Computed values

freestanding HfO2 membrane with (001) faces and 6 cation layers, derived from the polar oIII polymorph (Pca2_1), polar axis c, 1×2 cell, with 1 × (F⁻ added on the positive face and O replaced by F on the negative face) per 52 Å² cell | r2SCAN+rVV10 (remark: not checked against measurements) | vacuum level on the side the polarization points toward minus that on the opposite side: 0.44 eV